{"formula": "non-crystalline In–Ga–Zn oxide with [In]:[Ga]:[Zn] = 2:1:3", "case": "O atom (neighbours In at 2.05 Å (which has 5 O), In at 2.09 Å (6 O), In at 2.11 Å (6 O); 2.95 Å from the defect) at interstitial H (charge -1; as H on metal; nearest metals Zn at 1.7 Å, In at 1.9 Å, Zn at 2.9 Å, Zn at 3.4 Å and Ga at 3.5 Å)", "xc": "LAK on r²SCAN geometries", "remark": "such values missed their lab check; a learned potential made the glass; usually not the lowest form at this charge; includes a lasting rearrangement of the glass", "¹⁷O QCC (C_Q) [MHz]": 4.01, "EFG asymmetry parameter η": 0.39}
{"formula": "amorphous indium-zinc oxide (2:1 In:Zn)", "case": "O atom (bonded to 3 In and 1 Zn; 3.31 Å from the defect) at an O vacancy holding one H (charge -1; as H on metal; the missing O was bonded to 3 In; nearest metals In at 1.9 Å, In at 2.0 Å, In at 2.7 Å, Zn at 3.0 Å and Zn at 3.1 Å)", "xc": "DFT-r2SCAN", "remark": "such values missed their lab check; a learned potential made the glass; it may ionize in a larger cell; metals trap two of the electrons, and in HSE06 such forms are almost never as stable as charge +1", "¹⁷O QCC (C_Q) [MHz]": 3.12, "EFG asymmetry parameter η": 0.51}
{"formula": "amorphous indium-zinc oxide (5:1 In:Zn)", "case": "O atom (bonded to 4 In at 2.15 to 2.33 Å), melt-quench model no. 7, without defects", "xc": "r²SCAN with semicore states", "remark": "such values missed their lab check; a learned potential made the glass", "¹⁷O QCC (C_Q) [MHz]": -1.98}
{"formula": "amorphous indium-zinc oxide (1:1 In:Zn)", "case": "O atom (bonded to 1 In and 3 Zn at 1.92 to 2.22 Å), melt-quench model no. 7, without defects", "xc": "r²SCAN with semicore states", "remark": "such values missed their lab check; a learned potential made the glass", "¹⁷O QCC (C_Q) [MHz]": -3.46}